compound  case  functional  remark  result
amorphous organosilicate dielectric (SiCOH) averaging 0.67 methyl groups per silicon atom (simulated as Si27C18O45H54)  reaction Si-CH3 + H2O → Si-OH + CH4 of one molecule with one Si-CH3 bond, reactant complex at a single typical site: bond length 1.84 Å, Si under attack with 3 O and 1 C neighbors, departing C with 3 H and 1 Si neighbors at 110°, 111° and 111° to the bond  r²SCAN+rVV10  the glass is a bond-switching model  r(Si_attacked–C_leaving) 1.85 Å; r(Si_attacked–O_molecule) 5.21 Å; separation between the incoming molecule's O and the transferred H 0.97 Å; distance between the leaving-group carbon and the transferring hydrogen 3.91 Å
hydrogenated amorphous silicon carbon nitride (SiCN:H) with 39 at.% H (model composition Si36N22C28H54)  reaction Si-C + H2O → Si-OH + H-C of one molecule with one Si-C bond, one representative 1.89 Å Si–C bond, first shell of attacked Si: 3 N + 1 C, of leaving C: 2 H + 2 Si at 107°, 110° and 115° from the bond, values for the reacted structure  r²SCAN+rVV10  the glass is a bond-switching model  r(Si_attacked–C_leaving) 3.31 Å; r(Si_attacked–O_molecule) 1.65 Å; separation between the incoming molecule's O and the transferred H 2.36 Å; distance between the leaving-group carbon and the transferring hydrogen 1.09 Å
amorphous silicon oxycarbide with 9% C and no H (modelled as Si42C10O64)  reaction Si-C + H2O → Si-OH + H-C of one molecule with one Si-C bond, at one 1.87 Å bond picked as typical, with the attacked Si bonded to 2 O and 2 C, and the leaving C to 4 Si at angles of 101°, 105° and 127° to the bond, in the product  r²SCAN+rVV10  the glass is a bond-switching model  r(Si_attacked–C_leaving) 3.21 Å; r(Si_attacked–O_molecule) 1.62 Å; separation between the incoming molecule's O and the transferred H 3.61 Å; distance between the leaving-group carbon and the transferring hydrogen 1.10 Å
organosilicate glass (SiCOH) with 25% of the bridging O atoms replaced by CH2 (Si32C16O48H32 supercell)  reaction Si-C + HCl → Si-Cl + H-C of one molecule with one Si-C bond, one representative 1.86 Å Si–C bond, first shell of attacked Si: 2 O + 2 C, of leaving C: 2 H + 2 Si at 107°, 110° and 115° from the bond, values for the reacted structure  r²SCAN+rVV10  the glass is a bond-switching model  r(Si_attacked–C_leaving) 3.37 Å; r(Si_attacked–Cl_molecule) 2.08 Å; separation between the incoming molecule's Cl and the transferred H 2.86 Å; distance between the leaving-group carbon and the transferring hydrogen 1.09 Å